First-principles data

AgAl₂CuS₄ (space group I4̄2m, tetragonal), Al-site Ga (GaAl), on 1 of 8 sublattice sites | r2SCAN | calculated maximum bandgap in the neighbourhood of the Fermi energy: 1.567 eV | calculated energy gap between occupied and unoccupied states: 1.567 eV
Bi₂Pb₂S₅ (space group P3̄m1, trigonal), freestanding sheet, 2 layers thick | HSE06 | calculated minimum direct band gap: 1.334 eV
CaMg₄Pd₂(001) surface (space group P4₂/mnm, tetragonal), film 8.8 angstroms in thickness | r2SCAN (remark: doubtful) | near-Fermi-level density of states (DOS, window half-width ≈ 0.2 eV): 0.548 states/eV per atom
NiCuSn6 (space group R-3), Pd substituting for Ni, 1 in 4 | PBEsol | near-Fermi-level density of states (DOS, window half-width ≈ 0.4 eV): 0.440 states/eV per atom
Al₄Co₅Ge (space group P4/mmm, tetragonal), Co-site Ni (NiCo) (site 2 of 3), on 1 of 20 sublattice sites | PBEsol | near-Fermi-level density of states (DOS, window half-width ≈ 0.4 eV): 0.534 states/eV per atom | spin polarization near E_F: 12.63 % | total magnetization of the cell: 5.668 Bohr magnetons | largest local magnetic moment (spin contribution): 0.589 Bohr magnetons
lithia (Li₂O) (space group P4₂/mnm, tetragonal), (101) surface plane, film 10.0 angstroms in thickness | r2SCAN | specific surface energy: 0.9 J/m^2
Al₅Co₂CuPtRu (space group Cm, monoclinic) | PBEsol | calculated band gap E_g: 0.0 eV
In₃Pt₂ (space group P3̄m1, trigonal), In-site Hf (HfIn) (11-fold site), doped with 16.7% hafnium | MS0 | near-Fermi-level density of states (DOS, window half-width ≈ 0.4 eV): 0.277 states/eV per atom
MgSc₄Y(110) surface (space group P4/mmm, tetragonal), film 9.4 angstroms in thickness | MS1 | near-Fermi-level density of states (DOS, window half-width ≈ 0.2 eV): 1.650 states/eV per atom
ordered LaP₀.₂As₀.₈(100) surface (space group Immm, orthorhombic), film 6.5 angstroms in thickness | HSE06 | vacuum work function: 3.4 eV
GeIr₃Ni₃Si₅ (space group Pmm2, orthorhombic) | PBEsol+DMFT | largest lasting magnetic moment of any d shell in the paramagnetic regime: 0.030 Bohr magnetons | max. instantaneous d moment: 0.974 Bohr magnetons | quasiparticle mass enhancement factor m*/m_b: 1.052
lead polonide (PbPo) (space group Fm3̄m, cubic), (001) surface plane, film 16.4 angstroms in thickness | WC (remark: doubtful: it includes the strain energy of another functional's geometry) | specific surface energy: 0.2 J/m^2